- MgCd2HgS4 in P3m1, No. 156: r2SCAN calculated Eg 1.2 eV
- NaAlSbH in P63mc, No. 186, using the NaAlAsH cell parameters: HSE06 calculated Eg 1.5 eV
- PdCuSc2 in Fm-3m, No. 225: HSE06 calculated Eg 0.0 eV
- SrYSi in I4/mmm, No. 139, using the SrYGa cell parameters: BEEF-vdW calculated Eg 0.0 eV
- GaAl5Sb6 in C222, No. 21: HSE06 calculated Eg 1.5 eV
- CdHgSTe in Pmm2, No. 25: LDA calculated Eg 0.0 eV
- VCo3Al2 in P4/mmm, No. 123: TASK calculated Eg 0.0 eV
- Ta5W3 in P4/mmm, No. 123: r²SCAN+SOC calculated Eg 0.0 eV